DFT results

formula; space group; functional; remark; result
AuRuF6; R-3; DFT (r2SCAN); -; "mh* (ab plane) 1.3 m_0; hole effective mass along the c axis 1.4 m_0"
Pt3Bi4Te2; P31m; r²SCAN+rVV10; -; density of states at the Fermi level with spin-orbit coupling 0.35 per eV per atom
Mg2MnCr3S8; R-3m; DFT (r2SCAN); -; "modulus of the manganese nuclear quadrupole coupling e²Qq/h 7.76 MHz; highest Mn NQR frequency 2.33 MHz; Vzz at the Cr nucleus -0.96 ×10²¹ V/m²; chromium electric field gradient (EFG) asymmetry parameter 0.78; modulus of the chromium nuclear quadrupole coupling e²Qq/h 3.49 MHz; highest Cr NQR frequency 1.92 MHz"
C10H11NO4; P-1; r²SCAN+rVV10; -; "average Bader charge of C 0.48 e; average Bader charge of H 0.13 e; average Bader charge of O -1.23 e; average Bader charge of N -1.32 e"
Ca2Ni3AgAs4; P-4m2; DFT (r2SCAN); metallic, and in good metals electrons carry most of the heat; "Pugh's ratio B/G 2.66; longitudinal sound velocity 4.84 km/s; S-wave velocity VS 2.42 km/s; average elastic wave velocity vm 2.72 km/s; θD 313 K; minimum lattice thermal conductivity 0.81 W/(m K)"
Ti3InB; Pm-3m; DFT (r2SCAN); -; "avg. Bader vol. (Ti) 11.6 Å³; avg. Bader vol. (In) 29.5 Å³; avg. Bader vol. (B) 16.4 Å³"
Na2TmYTe4; P2/m; r²SCAN+rVV10; -; "me* (DOS) 1.1 m_0; Nc at room temperature 2.8e+19 per cm³; gap to the next-higher conduction band 0.01 eV; hole effective mass mp* 0.53 m_0; m*_DOS,h 1.0 m_0; effective DOS Nv (T = 300 K) 2.7e+19 per cm³"
BaPd2Bi2; I4/mmm; r²SCAN+rVV10; -; "n(Bi 6p) per atom summed over filled states 3.7; occupied Bi 6p band center relative to the Fermi level -3.01 eV"
RbCuGaF6; C2; r²SCAN+U; -; "n(Ga 4p) per atom summed over filled states 0.5; band center ε_4p − E_VBM of occupied Ga states -4.11 eV; n(F 2p) per atom summed over filled states 5.6; band center ε_2p − E_VBM of occupied F states -2.83 eV"
cubic CsFeO2; -; hybrid DFT (HSE06); -; computed band gap 4.98 eV
Y4RhIn3; P4/mmm; DFT (r2SCAN); -; "absorptive part of the interband relative permittivity at 3 eV 12; absorptive part of the interband relative permittivity at 5 eV 8.8"
Ba2La2Bi2P; I4/mmm; r²SCAN+rVV10; -; "CIELAB lightness 68; a* -4; CIE b* 2; C*ab 4"